PBEsol on HSE06 geometries run on aluminum nitride, Zr_Al-V_Al associate, charge +1, spin 3/2, about Cs symmetry, nucleus: Al with 4 N at 1.88 to 1.89 Å, 1.89 Å from the atom with the most spin, mean of 2 alike (remark: the ground state is unsure; the isotropic part lacks core polarization) finished: isotropic component of the aluminum-27 hyperfine interaction = -7.36 MHz, axial part b of the aluminum-27 hyperfine interaction (A∥ = A_iso + 2b) = 0.43 MHz